Computed values

Calculations on Hg2MgZnS4 [P3m1] (P3m1 order with 10% unlike pairs) with DFT-PBEsol yield an energy relative to the P3m1 ordering with 40% unlike pairs of -1.249 meV per atom.
Calculations on InGaAl2P4 [P3m1, no. 156] (ordered P3m1 structure with 10% unlike-atom pairs) with DFT-PBEsol yield an energy relative to the P3m1 ordering with 40% unlike pairs of -0.620 meV per atom.
Calculations on Sc2InGaN4 [P3m1, no. 156] (ordered P3m1 structure with 30% unlike-atom pairs) with PET-OMat-S (machine-learned potential) yield an energy relative to the P3m1 ordering with 40% unlike pairs of -1.720 meV per atom.
Calculations on Mg2CdZnO4 [P3m1, no. 156] (ordered P3m1 structure with 20% unlike-atom pairs) with DFT-PBE yield an energy relative to the P3m1 ordering with 40% unlike pairs of 3.698 meV per atom.
Calculations on Cd4S2SeTe [P3m1, no. 156] (ordered P3m1 structure with 10% unlike-atom pairs) with DFT-HSE06 (remark: doubtful: it includes the strain energy of another functional's geometry) yield an energy relative to the P3m1 ordering with 40% unlike pairs of -2.648 meV per atom.
Calculations on TaNbSi2C4 [P3m1, no. 156] (ordered P3m1 structure with 30% unlike-atom pairs) with DFT (LDA) (remark: doubtful: it includes the strain energy of another functional's geometry) yield an energy relative to the P3m1 ordering with 40% unlike pairs of -48.02 meV per atom.
With DFT-PBEsol, we obtain for In2GaAlN4 [P3m1] (P3m1 order with 20% unlike pairs) an energy relative to the P3m1 ordering with 40% unlike pairs of 4.144 meV per atom.